α-quartz silica in P3221, #154, C-C pair (C_O–C_O), charge -1, spin 1/2, about C1 symmetry, nucleus: O with 2 Si at 1.59 to 1.63 Å, 3.66 Å from the atom with the most spin
functional: r²SCAN on HSE06 geometries
remark: in a test radical the isotropic part was over 25% off the all-electron value
¹⁷O Fermi contact term: -25.7 MHz
¹⁷O anisotropic HFCC A_aniso (A∥ = A_iso + 2A_aniso): -1.81 MHz

alpha-Al2O3 in R-3c, vacancy of O, charge -1, spin 1/2, about C1 symmetry, nucleus: O with 4 Al at 1.81 to 2.02 Å, 4.29 Å from the atom with the most spin
functional: HSE
remark: this charge is never the stable one
¹⁷O Fermi contact term: -80.0 MHz
¹⁷O anisotropic HFCC A_aniso (A∥ = A_iso + 2A_aniso): -6.79 MHz
¹⁷O quadrupole coupling constant: 2.45 MHz
asymmetry parameter of the electric-field-gradient (EFG) tensor: 0.71
site spin magnetisation (Voronoi-cell integration): 0.058 electrons
s-projected spin magnetization within the atom's PAW sphere: 0.008 electrons

monoclinic HfO2 in P21/c, As on O's site, charge +2, spin 1/2, on the O site with 3 Hf at a mean 2.08 Å, about C1 symmetry, nucleus: O with 3 Hf at 2.09 to 2.21 Å and 1 As at 2.25 Å, 2.25 Å from the atom with the most spin
functional: PBEsol on HSE06 geometries
remark: this charge is never the stable one
¹⁷O Fermi contact term: -17.3 MHz
¹⁷O anisotropic HFCC A_aniso (A∥ = A_iso + 2A_aniso): -8.66 MHz
¹⁷O quadrupole coupling constant: 2.10 MHz
site spin magnetisation (Voronoi-cell integration): 0.059 electrons

IGZO in P2/m, #10, N-vacancy pair (N_O–Vac_In), Ga and Zn ordered in rows, charge 0, spin 1, on the In site with 6 O at a mean 2.19 Å and the O site with 1 Ga and 3 In at a mean 2.15 Å, about C1 symmetry, nucleus: O with 1 N at 1.23 Å, part of the defect, 1.23 Å from the atom with the most spin
functional: r²SCAN on HSE06 geometries
remark: in a test radical the isotropic part was over 25% off the all-electron value
¹⁷O Fermi contact term: -51.3 MHz
¹⁷O anisotropic HFCC A_aniso (A∥ = A_iso + 2A_aniso): 38.7 MHz

rutile germanium dioxide in P42/mnm, #136, O vacancy defect, charge +1, spin 1/2, about C2v symmetry, nucleus: O with 3 Ge at 1.88 to 1.90 Å, 1.9 Å from the atom with the most spin, mean of 4 alike
functional: DD-PBE0 on HSE06 geometries
remark: this charge is never the stable one
¹⁷O Fermi contact term: -44.7 MHz
¹⁷O anisotropic HFCC A_aniso (A∥ = A_iso + 2A_aniso): -5.01 MHz
¹⁷O quadrupole coupling constant: 8.03 MHz
site spin magnetisation (Voronoi-cell integration): 0.038 electrons

wurtzite zinc oxide, Cu-N pair (Cu_Zn–N_O), charge 0, spin 1, about C1 symmetry, nucleus: O with 3 Zn at 1.97 to 1.98 Å and 1 Cu at 1.98 Å, 1.98 Å from the atom with the most spin
functional: PBEsol on HSE06 geometries
¹⁷O Fermi contact term: -12.5 MHz
¹⁷O anisotropic HFCC A_aniso (A∥ = A_iso + 2A_aniso): -7.57 MHz
¹⁷O quadrupole coupling constant: -1.11 MHz
site spin magnetisation (Voronoi-cell integration): 0.116 electrons

HZO in Pc, #7, La-on-Zr substitution, polar orthorhombic phase, Hf and Zr in alternate (001) planes, charge 0, spin 1/2, about C1 symmetry, nucleus: O with 2 Zr at 2.03 to 2.18 Å and 1 Hf at 2.13 Å, 4.56 Å from the atom with the most spin
functional: r²SCAN on HSE06 geometries
remark: a lower, rearranged state exists; in a test radical the isotropic part was over 25% off the all-electron value
¹⁷O Fermi contact term: -3.65 MHz
¹⁷O anisotropic HFCC A_aniso (A∥ = A_iso + 2A_aniso): -3.98 MHz

β-gallium oxide in C2/m, #12, Fe-H pair (Fe_Ga–H_i), charge +1, spin 5/2, on the Ga site with 6 O at a mean 2.00 Å, about Cs symmetry, nucleus: O with 2 Ga at 1.84 to 1.96 Å and 1 Fe at 1.92 Å, 1.92 Å from the atom with the most spin, mean of 2 alike
functional: HSE
¹⁷O Fermi contact term: -13.7 MHz
¹⁷O anisotropic HFCC A_aniso (A∥ = A_iso + 2A_aniso): -2.19 MHz
¹⁷O quadrupole coupling constant: 4.10 MHz
asymmetry parameter of the electric-field-gradient (EFG) tensor: 0.66
site spin magnetisation (Voronoi-cell integration): 0.157 electrons
s-projected spin magnetization within the atom's PAW sphere: 0.008 electrons

monoclinic zirconia in P21/c, #14, C at an interstitial site, charge +3, spin 1/2, about C1 symmetry, nucleus: O with 1 C at 1.35 Å and 3 Zr at 2.21 to 2.35 Å, 1.35 Å from the atom with the most spin
functional: DD-PBE0 on HSE06 geometries
remark: this charge is never the stable one
¹⁷O Fermi contact term: -34.4 MHz
¹⁷O anisotropic HFCC A_aniso (A∥ = A_iso + 2A_aniso): -18.1 MHz
¹⁷O quadrupole coupling constant: -7.56 MHz
site spin magnetisation (Voronoi-cell integration): 0.099 electrons

tetragonal SrTiO3 in I4/mcm, vacancy of Sr next to interstitial H, charge 0, spin 1/2, about C1 symmetry, nucleus: O with 2 Ti at 1.88 to 2.09 Å and 2 Sr at 2.67 to 2.68 Å, 2.66 Å from the atom with the most spin
functional: PBEsol on HSE06 geometries
remark: this charge is never the stable one; some of the distortion may be the host's own
¹⁷O Fermi contact term: -5.31 MHz
¹⁷O anisotropic HFCC A_aniso (A∥ = A_iso + 2A_aniso): -13.1 MHz
¹⁷O quadrupole coupling constant: -1.45 MHz
site spin magnetisation (Voronoi-cell integration): 0.085 electrons

rutile titanium dioxide, Ti vacancy defect, charge -3, spin 1/2, about C1 symmetry, nucleus: O with 2 Ti at 1.98 to 1.99 Å, with the most spin
functional: HSE
remark: this charge is never the stable one
¹⁷O Fermi contact term: -44.3 MHz
¹⁷O anisotropic HFCC A_aniso (A∥ = A_iso + 2A_aniso): -127 MHz
¹⁷O quadrupole coupling constant: -14.5 MHz
asymmetry parameter of the electric-field-gradient (EFG) tensor: 0.37
site spin magnetisation (Voronoi-cell integration): 0.869 electrons
s-projected spin magnetization within the atom's PAW sphere: 0.012 electrons

diamond-cubic germanium, vacancy-O pair (Vac_Ge–O_i), at the measured lattice, charge -1, spin 1/2, about Cs symmetry, nucleus: O with 2 Ge at 1.84 Å, part of the defect, 2.89 Å from the atom with the most spin
functional: DD-PBE0 on HSE06 geometries
remark: probably depends on the cell's size; sensitive to the k-mesh; rough, as it's sensitive to the k-mesh
¹⁷O Fermi contact term: -8.91 MHz
¹⁷O anisotropic HFCC A_aniso (A∥ = A_iso + 2A_aniso): -2.75 MHz